Computed values

HSE06 run on tetragonal Ta4IrCo (P4/mcc, no. 124), neutral point defect V_{Ta}, periodic cell with 24 atoms finished: density of states N(E) averaged over approximately EF ± 0.4 eV = 0.626 states/eV per atom
r2SCAN+SOC run on tetragonal La8Sn5P (I-4, no. 82), point defect Sb_{Sn} (site 1 of 2), substitution level 1/10 finished: density of states N(E) averaged over approximately EF ± 0.4 eV = 0.697 states/eV per atom
r2SCAN run on Y3Rh2Zn3 (P-62m) finished: density of states N(E) averaged over approximately EF ± 0.4 eV = 0.712 states/eV per atom
r2SCAN run on fluorite-type PtIn2, point defect Ga_{In}, substitution level 1/16 finished: density of states N(E) averaged over approximately EF ± 0.4 eV = 0.401 states/eV per atom
PBEsol run on AlB2-type yttrium diboride finished: density of states N(E) averaged over approximately EF ± 0.4 eV = 0.350 states/eV per atom
PBEsol run on rhombohedral Y8BiTe4Se3 (R-3m, no. 166), neutral point defect Te_{Se}, periodic cell with 32 atoms finished: density of states N(E) averaged over approximately EF ± 0.4 eV = 0.456 states/eV per atom
PBEsol run on MoRh3Al2 (P4/mmm), Fe substituting for Rh (13-fold site), 1 in 12 finished: density of states N(E) averaged over approximately EF ± 0.4 eV = 0.381 states/eV per atom
r2SCAN run on tetragonal BaAuIn2Ge (I4mm, no. 107), point defect Cd_{In}, substitution level 1/10 finished: density of states N(E) averaged over approximately EF ± 0.4 eV = 0.334 states/eV per atom
r2SCAN+SOC run on D022 TaPd3 (I4/mmm) finished: density of states N(E) averaged over approximately EF ± 0.4 eV = 0.363 states/eV per atom
rev-vdW-DF2 run on Nb2W2S5Se3 (Pm), Te substituting for Se (site 1 of 3), 1 in 6 finished: density of states N(E) averaged over approximately EF ± 0.4 eV = 0.534 states/eV per atom
PBEsol run on ZrNiGe (P4/nmm) finished: density of states N(E) averaged over approximately EF ± 0.4 eV = 0.595 states/eV per atom
LDA run on monoclinic In4Al2N3P3 (Cm, no. 8), point defect S_{P} (next to 2 Al and 2 In), substitution level 1/9 finished: density of states N(E) averaged over approximately EF ± 0.4 eV = 0.089 states/eV per atom
r2SCAN run on monoclinic BaSrRhO3 (C2/m, no. 12), point defect S_{O} (site 2 of 3), substitution level 1/18 finished: density of states N(E) averaged over approximately EF ± 0.4 eV = 0.389 states/eV per atom
PBEsol run on Zr2WMoC4 (P2/m), neutral Zr-on-W antisite, 32-atom cell finished: density of states N(E) averaged over approximately EF ± 0.4 eV = 0.327 states/eV per atom
LAK run on rhombohedral MgYSc4Se8 (R3m, no. 160) finished: density of states N(E) averaged over approximately EF ± 0.4 eV = 0.553 states/eV per atom
LAK run on tetragonal SrRuAgP (P4/nmm, no. 129) finished: density of states N(E) averaged over approximately EF ± 0.4 eV = 0.383 states/eV per atom